Calculated properties

Calculations on Zr on Hf's site next to interstitial Cu in monoclinic HfO2 (P21/c) (charge 0, spin 1/2, about C1 symmetry, nucleus: Hf with 7 O at 2.07 to 2.27 Å and 1 Cu at 2.72 Å, 3.39 Å from the atom with the most spin) with hybrid DFT (HSE06) (remark: this charge is never the stable one) yield a Voronoi atomic spin population ρ of 0.080 electrons, a p-projected spin magnetization within the atom's PAW sphere of 0.001 electrons and a d-projected spin magnetization within the atom's PAW sphere of 0.069 electrons.